DFT results

At the r2SCAN level, Ba4C4BrCl [C2, monoclinic] shows a mixing enthalpy with respect to C2/c Ba2C2Br and C2/c Ba2C2Cl of 2.081 meV/atom.